1. Al substituting for Co at the coincidence interface of Si-terminated CoSi2(111) with Ta-terminated WC-type TaN(0001), substituting for Co 1.2 Å from the interface plane, one solute atom per 0.86 nm², matched at 7:12 surface cells, rotated by 10.9°, TaN strained by -2.2% and -2.2%: DFT-r2SCAN (remark: not checked against measurements; an idealized interface, with no sites tried inside the TaN) impurity segregation energy with respect to a substitutional lattice site in bulk CoSi2 (negative if bound) -0.14 eV
2. Mn_Co at the Σ11 (113)[1-10] symmetric tilt grain boundary in CaF2-type CoSi2, solute concentration at the boundary of 1 atom/0.94 nm²: RPBE (remark: not checked against measurements; the solute relaxes over 1 Å off that site) minimum segregation energy over all sites, relative to a substitutional site in bulk CoSi2 (negative if bound) -0.99 eV